DFT results

P on Si's site in alpha-quartz SiO2 [P3221] (charge +1, C2 symmetry, atom: the defect's P, with 4 O as neighbours) was studied in HSE06 at r2SCAN's lattice, where its highest single-atom vibrational wavenumber with all other atoms frozen equals 790 cm-1.
A F atom occupying a C lattice site in 4H-SiC [P6₃mc, no. 186] (4H polytype, charge +1, Cs symmetry, atom: the defect's F, with 2 Si as neighbours) was studied in HSE06 at r2SCAN's lattice, where its highest single-atom vibrational wavenumber with all other atoms frozen equals 379 cm-1.